{"compound": "slab of Si(110) whose top-layer atoms are each capped with one H", "system": "etch step (*Si)(*SiH)2Si(OCH3) + H2O(g) → (*Si)(*SiH)Si(OCH3)(OH) + *SiH2 (H2O breaking the Si-Si chain bond), 1.25 nm² surface cell", "method": "r2SCAN+rVV10", "ΔZPE‡ (relative to the adsorbed state) [eV]": -0.13, "ZPE correction to the transition-state energy relative to the separated reactants [eV]": -0.07, "ΔZPE_ads (before reaction) [eV]": 0.06, "zero-point term in the energy of reaction, referenced to the separated reactants [eV]": 0.02}
{"compound": "hexafluorobutadiene adsorbed on amorphous HfO2 with 6.7 F per nm²", "system": "coverage 0.84 per nm², intact", "method": "rev-vdW-DF2//r2SCAN+rVV10", "remark": "not checked against measurements; one small patch, and a learned potential made the glass; the surface is metastable, as it has a lower form", "adsorption energy E_ads (negative = exothermic) [eV]": -0.64}
{"compound": "hydroxylated beta-phase Ga2O3(010) carrying 5.8 on-top OH and 5.8 bridging OH per nm²", "system": "etch step *Ga + *OH + HF(g) + H2O(g) → *Ga-F + H2O(g) + H2O(g) (HF turning OH into H2O, with H2O as the proton's relay), 1.37 nm² surface cell", "method": "r2SCAN+rVV10", "remark": "not checked against measurements; a barrierless path may exist; a higher saddle may lie on the way; the saddle covers only a later part of the step; the saddle covers only part of the step", "reverse barrier height measured from the adsorbed product state [eV]": 0.14}
{"compound": "Co(CH2CHCH2)(CO)3* ⟶ Co(CH2CHCH2)(CO)2* + CO* on Co/Si-terminated CoSi(100) with an Cl areal density of 6.4 atoms per nm²", "system": "surface cell area 1.56 nm²", "method": "rev-vdW-DF2", "remark": "the barrier may be too high, as the path starts above the reactants' lowest state; the saddle has no imaginary mode on a rigid slab; the surface itself rearranges; the layer rearranges into a higher form than its reference, and a lower one may exist", "r(Co···C) of the scissile bond in the transition structure [Å]": 3.34, "net QTAIM charge on the adsorbate in the transition state [e]": -0.68, "ΔE_ZPE‡ for the forward reaction [eV]": -0.02}